- amorphous InGaZnO4 surface with OH at an areal density of 6.9 nm⁻², O atom (in HMgO; bonded to H and Mg, and to Zn of the surface) of the adsorbed product of the step O-Mg(C5H5)* + H2O → O-Mg(OH)* + CpH (earlier: MgCp2 binds at O-H and loses Cp as CpH), 0.86 nm⁻² coverage: HSE06 ΔSCF on r2SCAN+rVV10 geometries (remark: not checked against measurements; one small patch, and a learned potential made the glass; the surface is metastable, as it has a lower form; the product may have lower forms) core-level O 1s binding-energy shift (relative to O bonded to 2 H in gaseous H2O) -3.81 eV